Simulation summary

crystal, space group, system, functional, remark, result
"gallium zinc oxide (amorphous, 1 Ga per 2 Zn)", -, "O atom (bonded to 4 Zn; 3.53 Å from the defect) at an O vacancy (charge 0; the missing O was bonded to 1 Ga and 2 Zn; nearest metals Zn at 1.3 Å, Ga at 1.6 Å, Zn at 2.2 Å, Zn at 3.4 Å and Ga at 3.4 Å)", r²SCAN, not checked against measurements; a learned potential made the glass; with the core hole its sign may differ, initial-state contribution to the O 1s binding energy shift from the average over O atoms in the defect-free film 0.02 eV; initial-state chemical shift of the O 1s XPS binding energy from the same atom's defect-free value 0.03 eV
clean MgO(100) slab, -, "F atom (bonded to Cl) of intact adsorbed ClF3, coverage 0.71 per nm²", PBEsol ΔSCF on r²SCAN+rVV10 geometries, "not checked against measurements; at best metastable, as a reacted form is lower; less sure, as electrons probably drifted into a level that the hole pulls down", ΔBE(F 1s) vs. F bonded to Cl at 1.61 Å in ClF3(g) -6.10 eV
"initially bare GaAs(110), after adsorbing 13.3 O per nm²", -, "reaction H2O(g) → O(surface) + H2(g), 1.35 nm² cell", RPA@PBEsol//r²SCAN+rVV10, "r2SCAN+rVV10 missed its lab check on metals; a rebuilt layer, which a real surface needn't reach", average reaction energy from zero to this coverage -0.05 eV
amorphous oxide with a metal composition of In:Ga:Zn = 1:4:1, -, "O atom (bonded to 3 Ga; 2.55 Å from the defect) at an O vacancy holding two H (charge 0; as two H on metals; the missing O was bonded to 3 Ga and 1 Zn; nearest metals Ga at 1.7 Å, Ga at 2.0 Å, Ga at 2.4 Å, Zn at 2.7 Å and Ga at 3.5 Å)", HSE06 on r²SCAN geometries, such values missed their lab check; a learned potential made the glass, ¹⁷O quadrupole coupling constant (C_Q) 5.83 MHz
layered hexagonal (held flat) AlN with Mg on 16.7% of the cation sites and Zr on 16.7% of the cation sites, -, "clamped to the wurtzite phase's (0001) plane at +1% biaxial strain, one quasi-random Al32Mg8Zr8N48 cell", HSE06 on r²SCAN+rVV10 geometries, this method missed its lab check, computed band gap (counting any defect levels) 1.66 eV
"layered hexagonal AlN co-doped with 25 cat% Zn and 25 cat% Sn, held flat", -, "stress-free, one quasi-random Al24Zn12Sn12N48 cell", r²SCAN, not checked against measurements, total energy relative to the wurtzite structure 302.3 meV per formula unit
SiC, P6_3mc, "Ta_Si at the Si core of the basal-plane 90° Shockley partial dislocation, 4H polytype, Burgers vector 1/3⟨1-100⟩, line along ⟨11-20⟩, glide plane (0001), core structure: glide set, with the single-period reconstruction, one defect per 12.3 Å of line", HSE06 on r²SCAN geometries, the same calculation in r2SCAN missed its lab check in Si, "defect–dislocation interaction energy at defect charge q = +1, with attraction counted as positive 0.82 eV; defect–dislocation interaction energy at defect charge q = 0, with attraction counted as positive 1.32 eV"
formation of the [WO2(H2PO4)2(OH)(H2O)]⁻ anion by H⁺ release from aqueous [WO(H2PO4)2(OH)2(H2O)], -, "ligand, in any protonation state: phosphate", r²SCAN-D4/SMD//B3LYP-D4 with 12 explicit outer waters, the same calculation in ωB97M-V/SMD missed its lab check; the method's mean absolute error on like measurements is 2.6 log units, pKa value at 25 °C 1.2